Computed values

Calculations on AlIn2AsSb2 (11-20) (#156) (6.7 Å film) with r2SCAN yield a valence band maximum below the vacuum level of 5.09 eV.
Calculations on W2GeSi3 (010) (#38) (6.9 Å film) with PBE (remark: doubtful) yield a N(E) within ~0.2 eV of E_F of 0.649 states/eV per atom.
Calculations on neutral antisite Mo on the Zr sublattice in MoZrS4 (#187) (54-atom cell) with GFN1-xTB (tight binding) yield a N(E) within ~0.4 eV of E_F of 0.246 states/eV per atom.
Calculations on neutral antisite C on the Ti sublattice in TiSiC2 (#160) (64-atom cell) with HSE06 yield a theoretical largest spacing between adjacent energy levels near the Fermi level of 1.875 eV and a theoretical gap between the highest occupied and lowest unoccupied levels of 1.875 eV.
With PBE+D3(BJ), we obtain for the (001) surface of LuGaO3 (C2/m) (11.9 Å film) (remark: doubtful: it includes the strain energy of another functional's geometry) a surface energy of 1.77 J/m^2.
Calculations on the (110) surface of chalcopyrite CuAlS2 (I-42d) (3.8 Å film) with PBE yield a theoretical band gap E_g of 2.60 eV. Experimentally, bulk CuAlS2 (chalcopyrite, I-42d) has a band gap of 3.49 eV (300 K, direct, electroreflectance).
With PET-OMat-S+D3(BJ) (machine-learned potential), we obtain for a neutral Sc-site vacancy (site 1 of 2) in GaInZn2Sc2O8 (#8) (28-atom cell, from the pure elements) an E_f of 12.01 eV.
Calculations on neutral antisite Se on the Hg sublattice in Hg4Te3Se (#215) (32-atom cell, from the pure elements) with PBEsol yield an E_f of 1.30 eV.
Calculations on O-site Cl (site 3 of 3) in MgSiO3 (#12) (1 in 18) with PBEsol yield an a-axis lattice constant of 12.57 Å, a unit-cell parameter b of 2.972 Å, a unit-cell edge length c of 5.661 Å, a mean distance between the dopant and the closest atom of 2.228 Å and a ΔV/V (per-atom volumes) of 3.727 %.
Calculations on NiPtV (010) (#44) (9.1 Å film) with PBE yield a N(E) within ~0.2 eV of E_F of 1.339 states/eV per atom.
With PBEsol, we obtain for a neutral Sn-site vacancy in WSnO4 (#109) (24-atom cell) a N(E) within ~0.4 eV of E_F of 0.297 states/eV per atom.
Calculations on a sheet of FeOCl (#59) (2 layers) with LDA+U (remark: not the ground state) yield a maximum spin magnetic moment on a single atom of 4.213 μB.
With PBEsol, we obtain for FeCo (110) (#221) (6.0 Å film) a magnetic moment of 2.22 Bohr magnetons per atom.
Calculations on NbTaTiC3 (#156) with r2SCAN yield a ΔH_f of -0.85 eV per atom.
Calculations on neutral interstitial Bi in Bi2O2Se (#139) (25-atom cell, from the pure elements) with PET-OMat-S (machine-learned potential) yield an E_f of 5.28 eV.
Calculations on wurtzite ZnS (10-10) (9.8 Å film) with PBEsol yield a valence band maximum below the vacuum level of 5.96 eV. Experimentally, ZnS (phase not stated) has an ionisation energy of 7.6 eV.
With LDA, we obtain for AlTh2 (101) (#140) (13.5 Å film) (remark: doubtful: it includes the strain energy of another functional's geometry) a surface energy of 1.47 J/m^2.
Calculations on MgGeFe4O8 (#216) with WC yield a N(E) within ~0.4 eV of E_F of 0.419 states/eV per atom, a spin polarization around the Fermi energy of -85.28 % and a maximum spin magnetic moment on a single atom of 3.830 μB.
With PBEsol, we obtain for a neutral K-site vacancy in HgKAs (#194) (24-atom cell, from the pure elements) an E_f of 2.23 eV.
Calculations on a (110) film of AlFe3 (about 8 Å thick, with Li for the outermost Fe) with r2SCAN yield a N(E) within ~0.2 eV of E_F of 0.449 states/eV per atom, a spin polarization around the Fermi energy of -16.72 % and a maximum spin magnetic moment on a single atom of 2.680 μB.
With PBE+D3(BJ), we obtain for Br-site Te (next to 6 Sb) in Sb4As3Br3 (#2) (1 in 9) an a-axis lattice constant of 4.036 Å, a unit-cell parameter b of 7.345 Å, a unit-cell edge length c of 9.565 Å, a mean dopant–neighbour distance over the 6 closest atoms of 3.152 Å and a ΔV/V (per-atom volumes) of -0.547 %.
With PET-MAD-S 1.6 (machine-learned potential), we obtain for Ga substituting for Si (next to 4 Si) in SnSi7 (P-43m) (1 in 28) a substitution energy of 0.03 eV.
Calculations on N substituting for O in Na2MoO4 (I41/amd) (1 in 16) with PBE (remark: doubtful: it includes the strain energy of another functional's geometry) yield a substitution energy of 4.95 eV.
Calculations on Ga2In3As5 (010) (#8) (8.5 Å film) with PBE+D3(BJ) yield a valence band maximum below the vacuum level of 4.81 eV.
Calculations on the (10-10) surface of 2H-SiC (P63mc) (13.4 Å film, hydrogen-capped) with HSE06@PBE yield a valence band maximum below the vacuum level of 5.51 eV.
With PBEsol, we obtain for Pb2SSe (100) (#129) (4.3 Å film) an electron affinity of 3.24 eV.
Calculations on Ti12Si12C23As (#156) with PBE (remark: doubtful: the moment doesn't fit the electron count, so bands are partly filled on this k-mesh) yield a maximum spin magnetic moment on a single atom of 0.134 μB.
Calculations on Ta2HfC3 (#164) with SevenNet-0 (machine-learned potential) yield a mean atomic volume of 11.6 A^3/atom.
Calculations on In (001) (#64) (12.6 Å film) with LDA (remark: doubtful) yield a N(E) within ~0.2 eV of E_F of 0.382 states/eV per atom.
Calculations on chalcopyrite MgSiAs2 (I-42d) with PET-OMAD-S (machine-learned potential) yield a mean atomic volume of 23.4 A^3/atom.
Calculations on purple plague (AuAl2) (Fm-3m) with r2SCAN yield a N(E) within ~0.2 eV of E_F of 0.294 states/eV per atom and a mean Fermi speed of 11.29 10⁵ m/s.
With PBE, we obtain for Si-site Ge (next to 4 N) in Y2Si3N4O3 (#113) (1 in 12) a theoretical largest spacing between adjacent energy levels near the Fermi level of 2.841 eV and a theoretical gap between the highest occupied and lowest unoccupied levels of 2.841 eV.